| formula | system | theory | remark | result |
|---|---|---|---|---|
| clean tungsten-terminated WC(0001) | HfCl4 adsorbed on a full inhibitor layer of (dimethylamino)trimethylsilane (bound by SiMe3(NMe2) → SiC4H12N* + CH3*; 1.1 per nm²), surface cell area 0.88 nm² | r²SCAN+rVV10 | - | closest approach of the molecule's Cl to any surface W atom 2.57 angstrom; closest approach of the molecule's Hf to any surface W atom 2.87 angstrom; h(Hf) of the precursor above the uppermost heavy atom of the unperturbed layer -0.8 angstrom; net Bader charge of the adsorbed molecule -0.75 e |
| clean W(110) | MoOCl4 adsorbed on a full inhibitor layer of aniline (bound by aniline → C6H6N* + ½ H2; 2.7 per nm²), surface cell area 1.48 nm² | r²SCAN+rVV10 | the inhibitors move aside, over an unknown barrier | closest approach of the molecule's Cl to any surface W atom 2.55 angstrom; closest approach of the molecule's O to any surface W atom 1.98 angstrom; h(Mo) of the precursor above the uppermost heavy atom of the unperturbed layer -1.0 angstrom; net Bader charge of the adsorbed molecule -1.49 e |